Simulation summary

1. (101) ThCr2Si2-type Rh₂BaAs₂ surface, film 7.7 angstroms in thickness: r²SCAN work function 3.80 eV
2. Cu (space group Fm-3m), (111) surface, 4.2 Å film: GGA-PBE work function 4.70 eV; vs experiment: work function = 4.94 eV (fcc, single crystal, (111) face, photoemission)
3. TiGe2 (space group Immm), (010) surface, 3.5 Å film: GGA-PBEsol work function 4.79 eV
4. (010) α-zirconium monosilicide surface, film 5.7 angstroms in thickness: GGA-PBEsol work function 3.81 eV
5. Mn2SeTe (space group R3m), (11-20) surface, 4.2 Å film: GGA-PBEsol (remark: not the ground state; doubtful) work function 4.43 eV
6. (010) WTa surface (space group Cmmm), film 9.3 angstroms in thickness: GGA-PBE work function 4.74 eV
7. (101̄1) hexagonal GST124 surface, film 7.5 angstroms in thickness: GGA-PBE work function 4.86 eV
8. nickel monoaluminide, (110)-cut slab, thickness ~8 Å, Mn replacing the outermost Al atoms: GGA-PBE work function 4.30 eV
9. (110) AlAgLi₂ surface (space group F4̄3m), film 6.6 angstroms in thickness: GGA-PBE work function 3.72 eV
10. TiCrSb2 (space group P-3m1), (11-20) surface, 4.0 Å film: GGA-PBE work function 4.86 eV
11. (100) Ti₄CN surface (space group I4̄m2), film 4.2 angstroms in thickness: LDA work function 3.69 eV
12. (112̄0) ScY surface (space group P6̄m2), film 3.4 angstroms in thickness: GGA-PBE work function 1.94 eV
13. 2H-lanthanum dibromide (space group P6₃/mmc), freestanding sheet, 1-layer slab: LDA work function 4.30 eV
14. 1T-chromium ditelluride (space group P3̄m1), freestanding sheet, 2-layer stack: r2SCAN+rVV10 work function 5.44 eV
15. (001) MoPt2-type Pt₂V surface, film 8.4 angstroms in thickness: r²SCAN work function 5.20 eV
16. (100) alpha-Pd₃Nb surface, film 5.8 angstroms in thickness: GGA-PBEsol work function 4.67 eV
17. (110) TaTiSi₄ surface (space group C2/m), film 6.8 angstroms in thickness: GGA-PBEsol work function 3.72 eV
18. (110) iron monoaluminide surface (space group Pm3̄m), film 8.1 angstroms in thickness: GGA-PBE work function 4.57 eV
19. (100) NiIr₂Si₆ surface (space group Immm), film 5.9 angstroms in thickness: RPBE work function 4.62 eV
20. NiAs-type MnSb (space group P63/mmc), (11-20) surface, 4.1 Å film: GGA-PBE work function 4.45 eV
21. (0001) Co₂Fe surface (space group P3̄m1), film 12.3 angstroms in thickness: GGA-PBE work function 5.01 eV
22. BiSbSeTe₂, Bi_Se⁰ defect in a sheet, supercell of 20 atoms: r²SCAN work function 5.12 eV
23. TiNbGe2Si2 (space group C2), (100) surface, 8.5 Å film: GGA-PBEsol work function 4.29 eV
24. Ni3Sn2Sb2 (space group C2/m), (001) surface, 5.2 Å film: GGA-PBE work function 4.45 eV